First-principles data

Formula, Space group, System, Theory, Remark, Energy of substitution [eV]
orthorhombic AuGa, Pnma, "Pt-for-Au substitution, 1 in 16", r2SCAN+SOC, doubtful: it includes the strain energy of another functional's geometry, -1.01
LiBa2AgP2, P-6m2, "Cd substituting for Li, 1 in 4", AM05, doubtful: it includes the strain energy of another functional's geometry, 0.93
hexagonal MnNi₃, P6₃/mmc, "Co-for-Mn substitution, 1 in 6", r2SCAN+rVV10, -, 0.57
orthorhombic ordered Ga₀.₇₅Al₀.₂₅P₀.₅As₀.₅, Amm2, "Si-for-As substitution, 1 in 8", rev-vdW-DF2, doubtful: it includes the strain energy of another functional's geometry, 1.52